Computed values

[r²SCAN+rVV10] MoS2 in C2/m: ΔEf = -0.8 eV per atom; vs experiment: MoS2 (P63/mmc): formation enthalpy -64.96 kcal/mol, or -0.939 eV/atom
[r²SCAN+U] KCeTiO4 in P4/nmm (remark: the magnetic order is undecided): largest atomic magnetic moment = 0.93 μ_B, μ0M = 0.12 T, min(E_non-FM) − EFM = 0.0 meV per magnetic atom